Computed values

- ZnPbTe2 [R3m, #160]: LDA volume per atom 32.8 A^3/atom
- AuKTeSe2 [C2/c, #15]: HSE06 theoretical band gap 1.15 eV
- Sr2Cr2O5 [Pmmm], no spin: r2SCAN (remark: doubtful) mean density of states in a window of roughly ±0.2 eV centred on EF 0.627 states/eV per atom
- In2Ga5P5Sb2 [R3m], at 0.5 GPa: HSE06 theoretical lowest direct band-gap energy E_dir 0.386 eV
- delta′-NbN [P63/mmc], +2.25% shear strain between [0001] and [1-100]: r2SCAN mean NN distance 2.190 angstrom, shortest N–neighbor distance in the first coordination shell 2.187 angstrom, longest N bond length in the first coordination shell 2.236 angstrom
- GaScN2 [P3m1, #156]: LDA (remark: doubtful) hole effective mass (harmonic mean over directions) 2.134 m0
- CsTl2NbSe4 [I-42m]: r2SCAN theoretical lowest direct band-gap energy E_dir 2.417 eV
- KTlGe2H6 [Pm]: PBEsol (remark: without LO-TO splitting) highest-frequency Γ mode without LO–TO splitting 1716 cm^-1
- NbCo4Al [F-43m]: r2SCAN volume per atom 11.9 A^3/atom
- Ga5InAsSb5 [P3m1, #156]: LDA (remark: doubtful: it includes the strain energy of another functional's geometry) enthalpy of formation -0.14 eV per atom
- C13H10N4O5 [C2, #5], (010) in-plane biaxial strain of +3%: rVV10 E_strained − E_unstrained 1.637 meV/atom, avg. in-plane stress (+ = tension) 0.834 GPa
- C10HgMn2O10 [P-1], at 1.5 GPa: optPBE-vdW hole effective mass (harmonic mean over directions) 3.885 m0
- Cu2GeSe3 (copper germanium selenide) [Cm, #8]: PBEsol mean density of states in a window of roughly ±0.4 eV centred on EF 0.400 states/eV per atom
- V3Ta5N6 [C2/m, #12]: r2SCAN compression modulus 315 GPa
- Si4Ge3Sn [Pmm2, #25]: SevenNet-l3i5 (machine-learned potential) (remark: without LO-TO splitting) highest-frequency Γ mode without LO–TO splitting 343 cm^-1
- Al2MnGe [Cmcm, #63], (010) in-plane biaxial strain of -3%: r2SCAN mean density of states in a window of roughly ±0.2 eV centred on EF 0.207 states/eV per atom, near-EF spin polarization 38.28 %, maximum local spin moment 1.107 μB